{"formula": "Al6CoNi5", "sg": "Cmmm, #65", "xc": "r2SCAN", "log moment slope with log volume": 1.25, "hydrostatic bulk modulus [GPa]": 174}
{"formula": "Mn3RhAl4", "sg": "P2/m", "xc": "r2SCAN", "log moment slope with log volume": 1.35, "hydrostatic bulk modulus [GPa]": 106}
{"formula": "CoSc2Si2", "sg": "C2/m, #12", "xc": "r2SCAN", "log moment slope with log volume": 2.72, "hydrostatic bulk modulus [GPa]": 121}
{"formula": "CoSSe2Y4", "sg": "P2/m, #10", "xc": "r2SCAN", "log moment slope with log volume": 1.05, "hydrostatic bulk modulus [GPa]": 73.5}
{"formula": "AuMgSr4", "sg": "P2_1/m, #11", "xc": "r2SCAN", "log moment slope with log volume": 0.26, "hydrostatic bulk modulus [GPa]": 17.1}
{"formula": "Ca2Cu3Ge4Mn", "sg": "P-4m2, #115", "xc": "r2SCAN", "log moment slope with log volume": 0.60, "hydrostatic bulk modulus [GPa]": 81.7}
{"formula": "Sc4Si2C", "sg": "C2/m", "xc": "r2SCAN", "log moment slope with log volume": 0.03, "hydrostatic bulk modulus [GPa]": 100}
{"formula": "MgNi2O6Sb", "sg": "R3, #146", "xc": "r²SCAN+U", "log moment slope with log volume": 0.52, "hydrostatic bulk modulus [GPa]": 175}
{"formula": "HoCoGe", "sg": "Pnma", "xc": "r2SCAN", "remark": "4f moments left out", "log moment slope with log volume": 3.19, "hydrostatic bulk modulus [GPa]": 86.2}
{"formula": "Hf2FeNiIr2Al2", "sg": "P-4m2", "xc": "r2SCAN", "log moment slope with log volume": 4.95, "hydrostatic bulk modulus [GPa]": 191}
{"formula": "Cr2Ga2V", "sg": "C2/m, #12", "xc": "r2SCAN", "log moment slope with log volume": 1.01, "hydrostatic bulk modulus [GPa]": 103}
{"formula": "CoNiSr", "sg": "Imma, #74", "xc": "r2SCAN", "log moment slope with log volume": 0.49, "hydrostatic bulk modulus [GPa]": 73.5}
{"formula": "NiPt5", "sg": "Cmmm, #65", "xc": "r2SCAN", "log moment slope with log volume": 1.02, "hydrostatic bulk modulus [GPa]": 235}
{"formula": "Mn3Pd3Au2", "sg": "Cmmm", "xc": "r2SCAN", "log moment slope with log volume": 0.30, "hydrostatic bulk modulus [GPa]": 143}
{"formula": "BiCrO4", "sg": "P2/c, #13", "xc": "r²SCAN+U+rVV10", "log moment slope with log volume": -1.22, "hydrostatic bulk modulus [GPa]": 71.2}
{"formula": "FFeRh", "sg": "P2/m, #10", "xc": "r2SCAN", "log moment slope with log volume": 0.29, "hydrostatic bulk modulus [GPa]": 126}
{"formula": "Ge4MnNi3Sr2", "sg": "P-4m2, #115", "xc": "r2SCAN", "log moment slope with log volume": 0.55, "hydrostatic bulk modulus [GPa]": 85.7}
{"formula": "Fe2PtRh", "sg": "Cmmm, #65", "xc": "r2SCAN", "log moment slope with log volume": 0.48, "hydrostatic bulk modulus [GPa]": 213}
{"formula": "C3Cr2La2", "sg": "C2/m, #12", "xc": "r2SCAN", "log moment slope with log volume": 4.84, "hydrostatic bulk modulus [GPa]": 122}
{"formula": "Ti2Zn3", "sg": "P4/m, #83", "xc": "r2SCAN", "log moment slope with log volume": 1.48, "hydrostatic bulk modulus [GPa]": 109}
{"formula": "Cr4CuSe8", "sg": "F-43m, #216", "xc": "r2SCAN", "log moment slope with log volume": 0.60, "hydrostatic bulk modulus [GPa]": 57.2}
{"formula": "Ba6In2N", "sg": "Fm-3m, #225", "xc": "r2SCAN", "log moment slope with log volume": 0.17, "hydrostatic bulk modulus [GPa]": 20.2}
{"formula": "AuN2Ni6Zn", "sg": "Fm-3m, #225", "xc": "r2SCAN", "log moment slope with log volume": 8.81, "hydrostatic bulk modulus [GPa]": 221}
{"formula": "Ba3IrO9Ru2", "sg": "R-3m, #166", "xc": "r2SCAN", "log moment slope with log volume": 1.10, "hydrostatic bulk modulus [GPa]": 113}
{"formula": "In2NSc6", "sg": "Fm-3m, #225", "xc": "r2SCAN", "log moment slope with log volume": 1.20, "hydrostatic bulk modulus [GPa]": 80.8}
{"formula": "CuEuIn4", "sg": "Cmcm, #63", "xc": "r2SCAN", "log moment slope with log volume": 0.02, "hydrostatic bulk modulus [GPa]": 54.9}
{"formula": "NbTa2Ti", "sg": "F-43m, #216", "xc": "r2SCAN", "log moment slope with log volume": 5.21, "hydrostatic bulk modulus [GPa]": 161}
{"formula": "BiCaO6Sr2", "sg": "P2_1/c, #14", "xc": "r2SCAN", "log moment slope with log volume": 0.17, "hydrostatic bulk modulus [GPa]": 102}
{"formula": "CrMn4Te8", "sg": "C2/m, #12", "xc": "r²SCAN+rVV10", "log moment slope with log volume": 0.46, "hydrostatic bulk modulus [GPa]": 43.5}
{"formula": "Ca2O6RhTi", "sg": "P2_1/c, #14", "xc": "r2SCAN", "log moment slope with log volume": 0.16, "hydrostatic bulk modulus [GPa]": 191}
{"formula": "AlGaV3", "sg": "C2/m, #12", "xc": "r2SCAN", "log moment slope with log volume": 2.76, "hydrostatic bulk modulus [GPa]": 118}
{"formula": "Zr3Fe2Si4", "sg": "C2/m", "xc": "r2SCAN", "log moment slope with log volume": 2.68, "hydrostatic bulk modulus [GPa]": 146}